DFT results

amorphous HfAl2O5, reaction Hf-O + NH3 → Hf-NH2 + H-O of one molecule with one Hf-O bond, mean over 3 typical bonds by r2SCAN on r2SCAN+rVV10 geometries (remark: the same calculation in r2SCAN+rVV10 missed its lab check on reaction energies; a learned potential made the glass; the search is unsure in glasses with a metal; at some sites the attacked bond doesn't fully break) => reaction energy relative to the gas-phase molecule and the pristine glass (negative = exothermic) 2.08 eV
tetragonal (P42/nmc) ZrO2 with Lu on 6.25% of the cation sites and compensating vacancies on 1.56% of the O sites, clamped to the polar phase's (111) plane at +2% biaxial strain, in its own lowest orientation, one quasi-random Zr30Lu2O63 cell by HSE06 on r2SCAN+rVV10 geometries (remark: not checked against measurements) => highest occupied state relative to that of the polar Pca2_1 film (anion alignment) -0.13 eV, CBM relative to the polar Pca21 film's CBM, anion-aligned 0.54 eV
molybdenum interstitial in amorphous GeSe₂, total charge 0, sample mean over the set of cells by DD-PBE0 on r2SCAN geometries (remark: not checked against measurements; a learned potential made the glass; an electronic state is unsure; the guest binds to a flaw of the glass in some cells; a lower path may be missing) => barrier for 10 Å migration out of its deepest site 2.63 eV
Mg/Ni(100), single adatom at a close-packed step by transition-state theory on RPBE (remark: the same calculation in r2SCAN+rVV10 missed its lab check on barriers) => Γ_hop per path for step descent at 25 °C 380 s⁻¹, Γ_hop per path for step descent at 100 °C 42000 s⁻¹, Γ_hop per path for step descent at 250 °C 8.8e+06 s⁻¹, Γ_hop per path for step descent at 400 °C 1.7e+08 s⁻¹
activated complex of the gas-phase reaction in which SiH₂Cl₂ silylates MoF₅ to yield Mo(SiHCl₂)F₄ and HF, doublet reaction channel by ωB97X-D3(BJ) => net spin population on the first reactant fragment 1.03
(Ba, Mo) co-doped monoclinic HfO₂ (P21/c) with 6.25% Ba and 6.25% Mo on the cation sites, relaxed lattice parameters and positions (zero stress), one Hf₂₈Ba₂Mo₂O₆₄ SQS, no configurational averaging by HSE06 on r2SCAN+rVV10 geometries (remark: not checked against measurements) => calculated energy band gap (counting any defect levels) 3.13 eV
C on Si's site near the interface of SiO2 on 4H-SiC(11-20), 2.1 Å into the amorphous SiO2 from interface 2, at a site bonded to 4 O, Fermi level at the VBM of 4H-SiC, against graphite and Si by DFT-HSE06 (remark: one site in one model; not converged with the cell's size; not checked against measurements) => formation energy for a defect charge of +2 5.64 eV
amorphous In-Ga-Zn oxide (In:Ga:Zn = 2:3:1), H atom (neighbours In at 1.82 Å (which has 4 O); nearest O at 2.60 and 2.68 Å; H at 2.24 Å) at an O vacancy holding two H (charge 0; as two H on metals; the missing O was bonded to 2 In and 2 Ga; nearest metals Ga at 2.2 Å, In at 2.3 Å, In at 2.4 Å, Ga at 2.5 Å and In at 3.4 Å) by LAK on r2SCAN geometries (remark: such values missed their lab check, which had only other elements; a learned potential made the glass) => C_Q(²H) 0.049 MHz, asymmetry ηQ of the quadrupole coupling tensor 0.13
bare NiAl(110), ordered monolayer of the thiol C11H22S (R-SH → RS* + ½ H2, R = undec-10-enyl), 4.33 molecules per nm², 1 per cell by optB88-vdW on rev-vdW-DF2 geometries (remark: this kind of calculation missed its lab check; such changes were mostly too negative; noisy by about 0.05 eV) => work function change upon coating -0.94 eV
W (Im3̄m), ordered Rh-for-W substitution (1 per 16 W sites), charge-neutral W₁₅Rh cell with Pm-3m symmetry, uniaxial tensile loading along [100], all other stress components relaxed to zero by DFT-PBEsol => true axial stress σt under 1% tensile strain 3.58 GPa, true axial stress σt under 2.5% tensile strain 8.45 GPa, true axial stress σt under 5% tensile strain 15.2 GPa, true axial stress σt under 7.5% tensile strain 20.2 GPa, true axial stress σt under 10% tensile strain 22.9 GPa, true axial stress σt under 12.5% tensile strain 23.3 GPa
zinc-blende SiGe, Coᵢ, an ordered alloy, charge +1, spin 1, about Td symmetry, nucleus: Co with 4 Si at 2.45 to 2.46 Å and 6 Ge at 2.80 to 2.81 Å, part of the defect and with the most spin by DFT-HSE06 (remark: not checked against measurements) => ⁵⁹Co nuclear quadrupole coupling constant 0.00 MHz
Si-Si bond cleavage in SiH(OSiH₃)₂-SiH₃ (a cluster model of the native oxide on silicon) by OH⁻ in aqueous solution, microsolvated by 3 extra waters, 1 mol/L etchant, associative route by r2SCAN-D4/SMD//B3LYP-D4 (remark: this method missed its lab check) => largest free energy barrier at 25 °C measured from the reactants or any preceding minimum 31.1 kJ/mol, decadic logarithm of the Eyring–Polanyi rate per bond in s⁻¹ at 25 °C with etchant at 1 mol dm⁻³ 7.3
(001) facet of monoclinic-phase HfO₂, fluorinated to 7.6 bridging F per nm², C atom (in C5HF6O2; bonded to 3 F and C; C-F 1.32 to 1.39 Å, C-C 1.55 Å) of reacted hexafluoroacetylacetone (enol) (split into C5HF6O2 (on Hf) and H (on O)), 0.95 nm⁻² coverage by HSE06 ΔSCF on r2SCAN+rVV10 geometries (remark: not checked against measurements; one of several forms of this termination; the surface is metastable, as it has a lower form; other products may be lower; less sure, as electrons probably drifted into a level that the hole pulls down) => ΔEB(C 1s) relative to the free Hhfac molecule's C bonded to 3 F and C (non-H neighbours at 1.34, 1.34, 1.34 and 1.52 Å) -0.58 eV
C (Fd-3m), Mg on C's site next to Sn on C's site, charge 0, atom: Sn with 6 C at 1.97 to 2.32 Å and 1 Mg at 2.26 Å, part of the defect by PBEsol ΔSCF on r2SCAN geometries (remark: such values missed their lab check, which had only other elements; one k-point can split like atoms by about 0.3 eV) => Sn 3d core-level binding energy shift relative to substitutional Sn on the C site in charge state 0 -0.15 eV
amorphous InGaZnO₄ surface with 6.9 OH groups per nm², band of the Si-H stretch of SiH2 bonded to two O (the higher in wavenumber of 2 such; one mode per cell) at the reacting site after the step O-H* + O-SiH3* → (O)2SiH2* + H2 (earlier: SiH3(NiPr2) binds at O-H and loses NiPr2 as HNiPr2), 1.2 nm² supercell by rev-vdW-DF2 (remark: such values missed their lab check in r2SCAN+rVV10; one small patch, and a learned potential made the glass; the product may have lower forms) => vibrational frequency in the harmonic approximation 2147 cm^-1
a-In–Ga–Zn–O with cation ratio In:Ga:Zn = 5:1:6, O atom (bonded to 1 In and 3 Zn at 1.95 to 2.14 Å), defect-free quenched configuration #5 by DFT-r2SCAN (remark: such values missed their lab check; a learned potential made the glass) => oxygen-17 quadrupolar coupling C_Q -1.90 MHz, asymmetry ηQ of the quadrupole coupling tensor 0.81
second intermediate in the aqueous oxidation of the Si-Si bond of Si(OH)3-SiH2OH (a cluster model of silicon) by H2O2, 3 further explicit waters, etchant at 1 mol/L, multistep oxidation; at this point: adduct by ωB97M-V/SMD//B3LYP-D4 => Si-Si Wiberg bond order (bond to the leaving group) 0.84, intrinsic atomic orbital partial charge on the central silicon atom 1.46 e, IAO partial charge of the leaving silicon atom 0.77 e
V_O + N near the interface of a-HfO₂ on a-SiO₂, z = 0.8 Å into amorphous SiO₂, with z = 0 at interface 1 by DFT-HSE06 (remark: one site in one model; not checked against measurements) => energy change on passivation, atoms exchanged with N₂ molecules, Fermi level at midgap of amorphous HfO₂ (negative if exothermic) -1.15 eV, passivation reaction energy with NH₃ as source and 3/2 H₂ as by-product, EF at mid-gap of amorphous HfO₂ (negative if exothermic) -0.04 eV
C1 W1 (P6̄m2), Heᵢ, preferred site, He with 3 W and 6 C as neighbors, referenced to gas-phase He by DFT-r2SCAN (remark: not checked against measurements) => heat of solution without zero-point correction 5.34 eV, E_sol (with ZPE) 5.47 eV
gas-phase dissociative ionization e⁻ + Ti(MeCp)H3 → Ti(MeCp)H2⁺ (rearranged) + H + 2 e⁻ by r2SCAN-D4//ωB97X-D3(BJ) (remark: not checked against measurements) => thermochemical threshold Eth(0 K) 8.76 eV
atomic N adsorbed on AlN(10-10), with one F on each top Al and one H on each top N, coverage 1.08 per nm² by r2SCAN+rVV10 (remark: a bond of the surface opens) => Q_Bader(adsorbate), net -1.51 e, ΔE_vac on adsorption -0.01 eV, unsigned net spin moment of the adsorbate by Hirshfeld population analysis 0.21 μB
the reaction CH2CHC* → CHCHC* + H* on Al/Cu-terminated θ-CuAl2(101) by r2SCAN+rVV10//rev-vdW-DF2 (remark: not checked against measurements) => reaction energy at infinite separation of the adsorbed species 0.06 eV
(101) face of alpha-cristobalite SiO₂ carrying 4.9 hydroxyls per square nanometre as single silanols, W atom (in Cl2H2O2W; bonded to 2 O and 2 Cl, and to 2 O of the surface) of the adsorbed product of the step O-WCl3(OH)* + H2O → O-WCl2(OH)2* + HCl (earlier: WCl5 binds at O-H and loses Cl as HCl, then H2O replaces the grafted group's Cl with OH, releasing HCl), 0.61 nm⁻² coverage by HSE06 ΔSCF on r2SCAN+rVV10 geometries (remark: its lab check passed, but had no case like this; its calibration, in a metal, may not carry over; the product may have lower forms; about the mean of a spin-split line; less sure for a transition metal in a compound) => BE(W 4f7/2) relative to E_vac of the surface prior to adsorption (single-line experimental calibration) 41.40 eV
gas-phase abstraction Rh(EtCp)(cod) + OH → Rh(cyclo[CH2CH2CHCHCH2CHCHCH])(EtCp) + H2O, cod: 1,5-cyclooctadiene by transition-state theory with Eckart tunneling on PBE0-D3(BJ)//ωB97X-D3(BJ) (remark: not checked against measurements) => decadic logarithm of the reaction rate constant in cm³ per molecule per second at 100 °C in the high-pressure limit -13.4, decadic logarithm of the reaction rate constant in cm³ per molecule per second at 200 °C in the high-pressure limit -13.3, decadic logarithm of the reaction rate constant in cm³ per molecule per second at 300 °C in the high-pressure limit -13.2, decadic logarithm of the reaction rate constant in cm³ per molecule per second at 400 °C in the high-pressure limit -13.1
clean (110) surface of molybdenum, band of the antisymmetric C-H stretch of CH3 bonded to N (2 modes per cell) at the reacting site before the step NMe2* → MeN=CH2* + H* (earlier: NMe2 is adsorbed alone), 1.1 nm² supercell by DFT-PBEsol (remark: not checked against measurements) => IR intensity per cell with the field normal to the surface 1.5 km/mol
hexagonal La2O3 (P-3m1), F on O's site next to a vacancy of O, charge -3, spin 1, on the O site with 6 La at a mean 2.73 Å and the O site with 4 La at a mean 2.39 Å, about C1 symmetry, nucleus: La with 6 O at 2.31 to 2.72 Å and 1 F at 2.95 Å, 3.83 Å from the atom with the most spin by r2SCAN on HSE06 geometries (remark: hardly checked against measurements for such a metal; the ground state is unsure; the orbital term is left out, and may be large; the isotropic part lacks core polarization) => ¹³⁹La isotropic hyperfine coupling constant 117 MHz, anisotropic ¹³⁹La hyperfine coupling constant b (A∥ = a + 2b) 11.8 MHz
non-crystalline In-Ga oxide of metal composition In:Ga = 1:2, In atom (bonded to 5 O at 2.05 to 2.28 Å), defect-free quenched configuration #3 by DFT-r2SCAN (remark: such values missed their lab check, which had only other elements; a learned potential made the glass) => ¹¹⁵In quadrupole coupling C_Q (eQV_zz/h) -285 MHz, asymmetry ηQ of the quadrupole coupling tensor 0.63
a shorted capacitor of wurtzite Al0.67Sc0.33N (0001) between Mo(110) electrodes, 8 cation planes thick, ordered alloy with zigzag chains of the rarer cation, bcc Mo strained to fit the film, abrupt single-domain model, with Ru in place of the metal of the electrode's first plane at its top interface, polarized away from the top interface, at the interface that the polarization points away from by r2SCAN+rVV10 (remark: not checked against measurements; an electrode reconstructed) => vertical distance between the outermost film cations and the electrode's surface plane 2.51 Å, interface-plane rumpling on the electrode side 0.37 Å, Bader charge per unit area of the electrode half nearer the interface 2.00 e/nm², Bader atomic charge averaged over the film's outermost N atoms -1.93 e, maximum vertical offset Δz of the film's N from its outermost cations (positive toward the electrode) 0.74 Å
amorphous In-Ga oxide (In:Ga = 1:1), O atom (bonded to 2 In and 1 Ga at 1.85 to 2.26 Å), defect-free, quenched sample 8 by DFT-r2SCAN (remark: such values missed their lab check; a learned potential made the glass; the sign means little, as η is near 1) => oxygen-17 quadrupolar coupling C_Q 2.85 MHz, asymmetry ηQ of the quadrupole coupling tensor 0.94
non-crystalline In-Ga oxide of metal composition In:Ga = 2:1, O atom (bonded to 3 In and 1 Ga; 3.03 Å from the defect) at an O vacancy holding two H (charge +2; as one H on metal and a hydroxyl; the missing O was bonded to 2 In and 2 Ga; nearest metals Ga at 1.8 Å, Ga at 1.9 Å, In at 2.7 Å, In at 3.2 Å and Ga at 3.5 Å) by HSE06 on r2SCAN geometries (remark: such values missed their lab check; a learned potential made the glass; includes a lasting rearrangement of the glass) => oxygen-17 quadrupolar coupling C_Q 1.41 MHz
sapphire (Al₂O₃), C_O, total magnetization (μB): 0 for q = +2, 1 for q = +1 by DFT-r2SCAN (remark: it has rearranged away from the named sites; a lower electronic state was found; one charge is never the lowest (negative U); from an extrapolated curve; such barriers missed their lab check, and real ones can be far lower) => classical barrier for electron capture at charge state +2 (configuration-coordinate diagram) 0.10 eV
non-crystalline In-Zn oxide of metal composition In:Zn = 1:1, In atom (bonded to 5 O; to 6 O without the defect; 2.05 Å from the defect) at an O vacancy (charge 0; the missing O was bonded to 2 In and 2 Zn; nearest metals In at 1.7 Å, In at 2.0 Å, Zn at 2.1 Å, Zn at 2.5 Å and In at 3.6 Å) by DFT-r2SCAN (remark: such values missed their lab check, which had only other elements; a learned potential made the glass) => ¹¹⁵In quadrupole coupling C_Q (eQV_zz/h) 161 MHz, asymmetry ηQ of the quadrupole coupling tensor 0.70